We ran HSE06-D3(BJ)//r²SCAN+rVV10 on the reaction O-H* + Si(NCO)4 → O-Si(NCO)3* + HNCO on amorphous SiO2 with 4.1 OH per nm² (1.45 nm² cell) (remark: r2SCAN+rVV10 missed its lab check on barriers; one patch of a glass that a learned potential made; the slab has a lower form) and found that its transition-state level, with the zero of energy at the separated reactants is 0.24 eV.

When Al2La [Fd-3m] (0.2 at.% excess Al) is calculated with PBEsol + transition-state theory with r²SCAN vibrations (remark: the same calculation in r2SCAN missed its lab check on diffusion in compounds; a lower path may exist), the -d ln D/d(1/k_BT) at 300 °C, D being the net-transport (not tracer) diffusivity of Al is 1.73 eV, the log10 of the mass-transport (non-tracer) diffusion coefficient of Al in cm²/s at 100 °C is -30.5, the log10 of the mass-transport (non-tracer) diffusion coefficient of Al in cm²/s at 300 °C is -22.3 and the log10 of the mass-transport (non-tracer) diffusion coefficient of Al in cm²/s at 400 °C is -20.0.

We ran RPBE//rev-vdW-DF2 on SiHF* → SiH* + F* on the Mo/Si-terminated (110) surface of tetragonal MoSi2 (remark: not checked against measurements) and found that its reaction energy for separately adsorbed reactants and products is 0.30 eV.

When a surface Mo atom (bonded to 10 Mo, and to N of the adsorbate; 0.1 Å above the adsorbate-free surface's top heavy atom) beside intact adsorbed SiMe3(NMe2) on bare Mo(110) (coverage 0.89 per nm²) is calculated with r²SCAN+rVV10 (remark: at best metastable, as a reacted form is lower), the shortest Mo-Mo bond distance is 2.72 Å, the longest Mo-Mo bond distance is 3.18 Å and the bond length between surface Mo and adsorbate N is 2.43 Å.

We ran PBEsol ΔSCF on r²SCAN+rVV10 geometries on a Ga atom (bonded to 3 C, and to 3 Ru of the surface) of intact adsorbed GaEt3 on bare Ru(0001) slab (0.99 nm⁻² coverage) (remark: not checked against measurements; at best metastable, as a reacted form is lower) and found that its core-level Ga 2p3/2 binding-energy shift (relative to Ga bonded to 3 C in gaseous GaEt3, after adding the adsorbate-free surface's work function) is -1.57 eV.

We ran a collision-limit estimate on CCSD(T)//PBE0-D3(BJ) on the gas-phase reaction ZrCl2(OH)2 → ZrCl(OH)2 + Cl (remark: not checked against measurements) and found that its log₁₀ of the upper-bound high-pressure-limit rate coefficient in s⁻¹ at 200 °C is -36.7, its log₁₀ of the upper-bound high-pressure-limit rate coefficient in s⁻¹ at 300 °C is -27.5 and its log₁₀ of the upper-bound high-pressure-limit rate coefficient in s⁻¹ at 400 °C is -20.9.

When an antiparallel-stacked heterobilayer of ZrS2 atop H-phase MoTe2 with the stacking sequence AbA BaC (stacking written from the bottom layer up, anion sites capitalized, lattice mismatch fully accommodated by strain) is calculated with LDA (remark: not checked against measurements; rough, as the gap is nearly or fully closed; a negative gap means that bands overlap), the calculated VBM–CBM gap is 0.0 eV.

We ran HSE06 (partly with r²SCAN force constants) + T-matrix and Boltzmann transport on an indium substitutional on aluminum in zinc-blende AlSb (uncharged defects, concentration 1×10^20 cm^-3) (remark: the same calculation in r2SCAN missed its lab check) and found that its ⟨τ_ph-def⁻¹⟩ at 0.5 THz (IFC perturbation only) is 0.0024 ns⁻¹, its ⟨τ_ph-def⁻¹⟩ at 1 THz (IFC perturbation only) is 0.058 ns⁻¹, its ⟨τ_ph-def⁻¹⟩ at 1.5 THz (IFC perturbation only) is 1.4 ns⁻¹, its ⟨τ_ph-def⁻¹⟩ at 2 THz (IFC perturbation only) is 15 ns⁻¹ and its ⟨τ_ph-def⁻¹⟩ at 3 THz (IFC perturbation only) is 8.7 ns⁻¹.

We ran HSE06//r²SCAN+rVV10 on AlN(10-10), with one OH on each top Al and one H on each top N, after replacing 1.1 OH per nm² by Cl (0.93 nm² surface cell) (remark: the starting surface has a lower form) and found that its E_HOMO of the slab's top half (vs. vacuum level) is -7.87 eV and its LUMO energy of the top half of the slab with respect to the vacuum level is -1.99 eV.

When the reaction ScCl3* → ScCl2* + Cl* on Al/Sc-terminated Al3Sc(111) precovered with 10.3 Sc per nm² (1.16 nm² cell) is calculated with harmonic transition-state theory on RPBE//rev-vdW-DF2 (remark: may be too fast, as any rise to the separated fragments isn't counted), the log10 of the fraction of gas-phase collisions with the surface that lead to reaction at 300 °C is 0.0.

We ran HSE06 on r²SCAN geometries on a Ga atom (bonded to 4 O; 3.58 Å from the defect) at interstitial H (charge +1; as a hydroxyl; nearest metals In at 2.5 Å, In at 2.6 Å, In at 2.7 Å, Zn at 2.9 Å and Ga at 3.2 Å) in low-density a-InGaZnO4 model with ρ = 4.75 g·cm⁻³ (remark: such values missed their lab check; a learned potential made the glass) and found that its ⁷¹Ga quadrupolar coupling constant C_Q is -9.5 MHz.

We ran CCSD(T)//ωB97X-D3(BJ) on the removal of OH from gaseous GeH(OH)3 to leave GeH(OH)2 (remark: not checked against measurements) and found that its BDE at 0 K is 4.62 eV.

When an H atom (of a hydroxyl; nearest O at 1.001 and 1.68 Å; its O has In at 2.14 Å (which has 5 O), In at 2.22 Å (6 O), In at 2.33 Å (5 O)) at interstitial H (charge +1; as a hydroxyl; nearest metals In at 2.5 Å, In at 2.6 Å, In at 2.7 Å, In at 2.9 Å and In at 3.0 Å) in amorphous In-Zn oxide (In:Zn = 5:1) is calculated with r2SCAN (remark: such values missed their lab check, which had only other elements; a learned potential made the glass), the ²H NMR quadrupolar coupling parameter C_Q is 0.190 MHz and the η (EFG) is 0.02.

We ran r2SCAN on an O atom (bonded to 1 In and 2 Ga; 3.17 Å from the defect) at an O vacancy holding two H (charge 0; as two H on metals; the missing O was bonded to 4 In; nearest metals In at 1.9 Å, In at 2.4 Å, In at 2.6 Å, In at 3.5 Å and In at 3.6 Å) in amorphous In-Ga-Zn oxide (In:Ga:Zn = 2:1:1) (remark: such values missed their lab check; a learned potential made the glass; includes a lasting rearrangement of the glass) and found that its ¹⁷O NMR quadrupolar coupling parameter C_Q is 5.32 MHz and its η (EFG) is 0.54.

We ran rev-vdW-DF2 on SiF* → F* + Si* on Ir(211) (remark: not checked against measurements) and found that its reaction energy for separately adsorbed reactants and products is 1.22 eV.

When the band of the N-H stretch of NH bonded to two Si (the lower in wavenumber of 2 such; one mode per cell) at the reacting site after the step N-H* + Hf(OMe)4 → N-Hf(OMe)3* + MeOH on β-Si3N4(0001) with 6.0 NH2 and 6.0 NH per nm² (1.5 nm² cell) is calculated with r²SCAN+rVV10 (remark: not checked against measurements; the product may have lower forms), the out-of-plane IR intensity per cell is 12 km/mol.

We ran HSE06 on r²SCAN+rVV10 geometries on the tetragonal polymorph of HfO2 (P42/nmc) with 12.5% of its cation sites taken by Gd and 12.5% by Nb (fully relaxed Hf24Gd4Nb4O64 supercell, one special quasi-random structure) (remark: not checked against measurements; 4f levels left out) and found that its calculated VBM–CBM gap (counting any defect levels) is 4.8 eV.

When an intermediate of the gas-phase silylation Rh(acac)(cod) + SiH4 → Rh(SiH3)(cod) + Hacac (singlet, whose only reacting bonds are the old Rh-O and the new Rh-Si; Hacac: acetylacetone (enol), acac: acetylacetonate, cod: 1,5-cyclooctadiene) is calculated with PW6B95-D3(BJ)//ωB97X-D3(BJ) (remark: not checked against measurements), the enthalpy minus the summed enthalpies of the isolated reactants, all at 298 K is 24.2 kJ/mol.

We ran PBEsol on hexagonal WC [P-6m2, hexagonal] (crystal structure from r2SCAN) and found that its ρλ along the a axis at constant λ is 23.8 ×10⁻¹⁶ Ω m², its resistivity–mean free path product for transport along c, constant-λ approximation is 28.4 ×10⁻¹⁶ Ω m² and its resistivity-mean free path product ρλ in the constant-λ approximation (from the orientationally averaged conductivity) is 25.2 ×10⁻¹⁶ Ω m².

When Ni/Si-terminated NiSi(111) with S in a subsurface interstitial position (axes b < a < c, 1.3 S atoms/nm², most stable site 2.15 to 4.3 Å deep) is calculated with BEEF-vdW on rescaled rev-vdW-DF2 geometries (remark: the same calculation in rev-vdW-DF2 missed its lab check on pure metals; a host atom moved far off its site; metastable, as a structure with a displaced host atom lies over 1 eV lower), the E_abs (S reference: H2S(g) − H2(g), exothermic if < 0) is 3.09 eV and the relative energy (on-surface sulfur taken as zero) is 4.33 eV.

We ran transition-state theory on ωB97M-V//r²SCAN+rVV10 on the reaction C4H9S* + H2 → BuSH + H* at a full inhibitor layer of butanethiol (bound by BuSH + OH* → C4H9S* + H2O; 2.7 per nm²) on non-crystalline TiO2 with 4.1 surface OH groups per square nanometer (1.46 nm² supercell, gas pressure 10 Pa) (remark: r2SCAN+rVV10 missed its lab check on layers' densities and losses; one patch of a glass that a learned potential made) and found that its Arrhenius E_a of the reaction from the adsorbed state at 250 °C is 0.92 eV, its log10(k/s⁻¹) from the adsorbed state at 250 °C is 1.1, its common logarithm of the rate coefficient for the reverse process (per second) at 250 °C is 9.3, its E_a for desorption of the gaseous product (Arrhenius, 250 °C) is 1.01 eV, its base-10 logarithm of the product desorption rate constant in s⁻¹ at 250 °C is 8.0 and its log10 of the reaction probability at 250 °C is -12.9.

We ran LAK on r²SCAN geometries on an O atom (bonded to 1 In, 1 Ga and 1 Zn; 2.53 Å from the defect) at an O vacancy holding one H (charge -1; as H on metal; the missing O was bonded to 2 In and 1 Zn; nearest metals In at 2.0 Å, Zn at 2.3 Å, In at 2.5 Å, Ga at 2.8 Å and Ga at 3.4 Å) in amorphous InGaZnO_x (In/Ga/Zn molar ratio 3/2/1) (remark: such values missed their lab check; a learned potential made the glass; it may ionize in a larger cell; metals trap two of the electrons, and in HSE06 such forms are almost never as stable as charge +1) and found that its ¹⁷O NMR quadrupolar coupling parameter C_Q is 5.09 MHz.

We ran rev-vdW-DF2 on the reaction Co(EtCp)2* → Co(EtCp)* + (EtCp)* on Al/Co-terminated CoAl(110) (remark: this method puts whole depositions too far uphill) and found that its reaction energy for separately adsorbed reactants and products is -1.36 eV.

When Cl atom elimination from WH2Cl upon gas-phase electron capture to leave the WH2⁻ anion is calculated with B2GP-PLYP-D3(BJ)//ωB97X-D3(BJ) (remark: not checked against measurements), the 0 K thermochemical limit for the reaction is 3.89 eV.

We ran ωB97X-D3(BJ) on gaseous AsH2I⁺ (doublet, cation of: iodoarsine) (remark: the ion may have a lower form) and found that its r(As-H) (center to ligand) is 1.502 Å, its r(As-I) is 2.401 Å, its θ_H-As-H is 107 deg and its ∠H–As–I is 108 deg.

We ran r²SCAN+rVV10 on the band of the O-H stretch of hydrogen-bonded OH bonded to two Al (one mode per cell) at the reacting site before the step O-H* + Hf(OMe)4 → O-Hf(OMe)3* + MeOH on hydroxylated α-Al2O3(0001) slab bearing 15.3 bridging OH per square nanometer of surface (cell area 1.4 nm²) (remark: such values missed their lab check in r2SCAN+rVV10; rough for a hydrogen-bonded group) and found that its anharmonic wavenumber estimated from a Morse potential is 3375 cm-1.

When one Ar atom in vitreous Si4O5N2 (solute at rest in its lowest-energy site in one amorphous cell, centred 2.71 Å from the nearest atom of the solute-free host, minimum solute–host separation r(Ar–O) = 2.85 Å) is calculated with r²SCAN+rVV10 (remark: a learned potential made the glass), the harmonic vibrational frequency of the guest's highest mode with the glass atoms frozen is 170 cm-1, the 2nd highest guest harmonic frequency in the frozen-host approximation is 80 cm-1 and the 3rd highest guest harmonic frequency in the frozen-host approximation is 60 cm-1.

We ran PW6B95-D3(BJ)//ωB97X-D3(BJ) on the gas-phase silylation MoOCl3 + SiH4 → MoO(SiH3)Cl2 + HCl (remark: not checked against measurements) and found that its heat of reaction ΔH at 298 K is 60.4 kJ/mol.

When tetragonal Mg2Rh [I4/mmm, tetragonal] is calculated with PBEsol + Boltzmann transport (remark: the same calculation in r2SCAN missed its lab check), the ρ_a(673 K), phonon-limited is 16.5 uOhm cm, the electron-phonon resistivity at 673 K along [001] is 12.2 uOhm cm and the directionally averaged electron-phonon resistivity at 673 K is 14.8 uOhm cm.

We ran RPBE//rev-vdW-DF2 on the elementary step SiI3N(CH3)2(ad) → N(CH3)2(ad) + SiI3(ad) on TiSi(210) terminated by Si atoms (axis order b < c < a) (remark: not checked against measurements; an adsorbate has partly split) and found that its reaction energy for separately adsorbed reactants and products is -0.68 eV.

When the fragmentation of gas-phase Al(NCO)2⁺ to NCO⁺ and neutral Al(NCO) is calculated with ωB97M-V//ωB97X-D3(BJ) (remark: not checked against measurements), the energy of dissociation at 0 K is 7.24 eV.

We ran r2SCAN on an aluminum substitutional on magnesium in rock-salt MgO (net charge +1 e) (remark: such values missed their lab check, which had only other elements; the frozen core may make Mg's shifts 10 to 20% too large) and found that its Mg 2p core-electron binding energy shift ΔCEBE referenced to defect-free bulk (initial-state model, mean of 9 atoms at a distance of 3.0 Å from the defect centre) is 0.38 eV and its Mg 2p core-electron binding energy shift ΔCEBE referenced to defect-free bulk (initial-state model, mean of 2 atoms at a distance of 4.2 Å from the defect centre) is 0.48 eV.